{"compound": "Sn monomer at an A step (square microfacet) on Rh(111)", "method": "PBEsol", "remark": "the same calculation in r2SCAN+rVV10 missed its lab check on barriers", "Ed on the upper terrace (hop mechanism) [eV]": 0.129, "edge-diffusion activation barrier at the lower step edge (hop mechanism) [eV]": 0.468, "hopping barrier for interlayer transport down the step, measured from the upper-edge site [eV]": 0.464, "excess energy of the hop-down transition state over the terrace-hop transition state [eV]": 0.405, "descent saddle-point energy for the exchange mechanism, relative to the upper-edge adsorption site [eV]": 0.769, "ES barrier for descent by exchange, E_saddle(step) − E_saddle(terrace) [eV]": 0.710}
{"compound": "alpha-tin monoxide", "system": "substitutional Si on the O site (Si_{O})", "method": "HSE06", "remark": "an unsure finite-size correction; a charge may not be stable; this method missed its lab check", "trap depth Ec − Et (0/2-) [eV]": 0.01}